Task: estimate the r2SCAN+U result for triclinic Cs<sub>3</sub>K<sub>2</sub>BaNi<sub>6</sub>O<sub>12</sub> (space group P-1, triclinic).
Answer: density 4.72 g/cm³

Task: estimate the DFT-PBEsol result for tetragonal ordered In<sub>0.8</sub>Ga<sub>0.2</sub>Pb (space group P4/mmm, tetragonal).
Answer: density 9.59 g/cm³, energy above competing phases 16 meV/atom and states at Fermi level 0.51 per eV per atom

Task: estimate the r2SCAN+rVV10 result for cubic barium titanate (space group Pm-3m, cubic).
Answer: density 6.13 g/cm³, energy above competing phases 5 meV/atom and cohesive energy 6.62 eV/atom
Experimentally, it has a density of 6.02 g/cm³ (cubic).

Task: estimate the DFT (r2SCAN) result for trigonal NaLi<sub>2</sub>In<sub>3</sub>Se<sub>3</sub>S<sub>3</sub> (space group P31m, trigonal).
Answer: density 4.66 g/cm³, energy above competing phases 70 meV/atom and cohesive energy 3.34 eV/atom

Task: estimate the r2SCAN+rVV10 result for orthorhombic SnGeSeS (space group Pmc2<sub>1</sub>, orthorhombic).
Answer: density 5.23 g/cm³, energy above competing phases 15 meV/atom and cohesive energy 3.70 eV/atom

Q: What does DFT (r2SCAN) give for cubic AcAs (space group Fm-3m, cubic)?
A: The density is 7.50 g/cm³, the energy above competing phases is -452 meV/atom and the cohesive energy is 4.98 eV/atom.

Task: estimate the DFT (r2SCAN) result for CaErSe2 (space group P4/mmm).
Answer: density 6.31 g/cm³ and states at Fermi level 0.286 per eV per atom

Task: estimate the r2SCAN+rVV10 result for cubic CsSrH<sub>3</sub> (space group Pm-3m, cubic).
Answer: density 3.30 g/cm³, energy above competing phases 30 meV/atom and cohesive energy 2.45 eV/atom

Task: estimate the DFT (r2SCAN) result for tetragonal barium manganese arsenide (space group I4/mmm, tetragonal).
Answer: density 5.64 g/cm³, energy above competing phases -183 meV/atom and cohesive energy 3.84 eV/atom

Task: estimate the DFT (r2SCAN) result for cubic La<sub>3</sub>Sc<sub>2</sub>Al<sub>3</sub>O<sub>12</sub> (space group Ia-3d, cubic).
Answer: density 5.03 g/cm³, energy above competing phases 24 meV/atom and cohesive energy 6.89 eV/atom

Q: What does r2SCAN+rVV10 give for cubic boron arsenide (space group F-43m, cubic)?
A: The density is 5.23 g/cm³, the energy above competing phases is 7 meV/atom and the cohesive energy is 4.80 eV/atom.
In the lab, it shows a density of 5.22 g/cm³.

Task: estimate the DFT (r2SCAN) result for trigonal ZrNb<sub>2</sub>C<sub>3</sub> (space group P-3m1, trigonal).
Answer: density 7.33 g/cm³, energy above competing phases 29 meV/atom, cohesive energy 7.64 eV/atom and states at Fermi level 0.30 per eV per atom

Task: estimate the DFT (r2SCAN) result for orthorhombic strontium indate (space group Cmcm, orthorhombic).
Answer: density 6.74 g/cm³, energy above competing phases 39 meV/atom and cohesive energy 4.77 eV/atom

Q: What does DFT (r2SCAN) give for orthorhombic Ca<sub>2</sub>RhO<sub>4</sub> (space group Cmce, orthorhombic)?
A: The density is 4.74 g/cm³, the energy above competing phases is 49 meV/atom, the cohesive energy is 5.23 eV/atom and the states at Fermi level is 0.41 per eV per atom.

Task: estimate the DFT (r2SCAN) result for vanadium dioxide(M).
Answer: density 4.72 g/cm³, energy above competing phases 15 meV/atom, cohesive energy 6.07 eV/atom and states at Fermi level 0.42 per eV per atom
Measurements on it find a density of 4.65 g/cm³ (specific gravity) and a cohesive energy of 5.96 eV per atom (heats of formation).

Q: What does DFT (r2SCAN) give for trigonal HfNb<sub>4</sub>Mo (space group P-3m1, trigonal)?
A: The density is 9.89 g/cm³, the energy above competing phases is 85 meV/atom, the cohesive energy is 6.25 eV/atom and the states at Fermi level is 1.35 per eV per atom.

Task: estimate the DFT (r2SCAN) result for tetragonal CaIr<sub>2</sub>Si<sub>2</sub> (space group I4/mmm, tetragonal).
Answer: density 9.58 g/cm³, energy above competing phases -115 meV/atom, cohesive energy 6.16 eV/atom and states at Fermi level 0.25 per eV per atom

Task: estimate the DFT-PBEsol result for hexagonal Nb<sub>2</sub>IrAl<sub>3</sub> (space group P6<sub>3</sub>/mmc, hexagonal).
Answer: density 8.32 g/cm³, energy above competing phases -34 meV/atom and states at Fermi level 0.53 per eV per atom

Q: What does r2SCAN+U give for Mo2O3(PO4)2 (space group Pc)?
A: The density is 3.39 g/cm³ and the energy above competing phases is 22 meV/atom.

Task: estimate the DFT (r2SCAN) result for tetragonal HoTm (space group P4/mmm, tetragonal).
Answer: density 9.06 g/cm³ and states at Fermi level 1.447 per eV per atom

Q: What does r2SCAN+rVV10 give for SnNb2O6 (space group C2/c)?
A: The density is 5.74 g/cm³, the energy above competing phases is -34 meV/atom and the cohesive energy is 6.40 eV/atom.

Q: What does r2SCAN+U give for MgWO4 (space group C2/m)?
A: The density is 5.96 g/cm³ and the energy above competing phases is 32 meV/atom.
Experimentally, MgWO4 (P2/c) has a density of 6.89 g/cm³.

Q: What does DFT (r2SCAN) give for orthorhombic calcium titanate (space group Pna2<sub>1</sub>, orthorhombic)?
A: The density is 4.01 g/cm³, the energy above competing phases is 7 meV/atom and the cohesive energy is 6.49 eV/atom.
Experimentally, CaTiO3 (perovskite, Pnma) has a density of 4 g/cm³ (approximate).

Task: estimate the DFT (r2SCAN) result for rhombohedral ordered GeTe<sub>0.5</sub>Se<sub>0.5</sub> (space group R-3m, rhombohedral).
Answer: density 5.99 g/cm³, energy above competing phases 97 meV/atom and cohesive energy 3.19 eV/atom